Simulation summary

amorphous gallium-zinc oxide (1:5 Ga:Zn), Zn atom (bonded to 4 O; 2.69 Å from the defect) at interstitial H (charge -1; as a hydroxyl; nearest metals Zn at 2.4 Å, Zn at 2.6 Å, Zn at 2.7 Å, Zn at 2.7 Å and Zn at 2.7 Å) by HSE06 on r2SCAN geometries (remark: such values missed their lab check; a learned potential made the glass; metals trap two of the electrons, and in HSE06 such forms are almost never as stable as charge +1; includes a lasting rearrangement of the glass; the sign means little, as η is near 1) → ⁶⁷Zn quadrupole coupling constant (C_Q) 30.8 MHz